First-principles data

Formula & System & Theory & Remark & Result \\
\hline
AlN(10-10), with one OH on each top Al and one H on each top N, after replacing 1.1 OH per nm² by F & 0.93 nm² cell & r2SCAN+rVV10 & the starting surface has a lower form & mean net atomic charge (Bader) before modification, surface Al that gains 1 added F neighbours 2.52 e; final-state mean Bader charge of surface aluminum bonded to 1 added F 2.53 e; initial mean bond distance to back-bonded N neighbors, intact bonds, for surface Al that takes up 1 added F 1.893 Å; mean Al–N back-bond length after modification, intact back bonds of surface Al bonded to 1 added F 1.884 Å \\
initially bare C-type (bixbyite) Y$_{2}$O$_{3}$(111) after HF adsorption to a surface coverage of 0.5 per square nanometer & periodic surface cell, 1.94 nm² in area & r2SCAN+rVV10 & - & mean net atomic charge (Bader) before modification, surface Y that gains 1 added F neighbours 2.18 e; final-state mean Bader charge of surface yttrium bonded to 1 added F 2.24 e; initial mean bond distance to back-bonded O neighbors, intact bonds, for surface Y that takes up 1 added F 2.231 Å; mean Y–O back-bond length after modification, intact back bonds of surface Y bonded to 1 added F 2.271 Å \\